| crystal | symmetry | method | length of lattice vector a [Å] | lattice parameter b [Å] | lattice parameter c [Å] | theoretical density [g/cm^3] | average nearest-neighbor distance ⟨d_NN⟩ [Å] | shortest interatomic contact [Å] | lab value |
|---|---|---|---|---|---|---|---|---|---|
| strontium dioxide (SrO2) | Cmcm | DFT-HSE06 | 5.142 | 8.279 | 4.893 | 3.814 | 1.819 | 1.473 | SrO2 (tetragonal, I4/mmm): density = 4.78 g/cm³ (298 K) |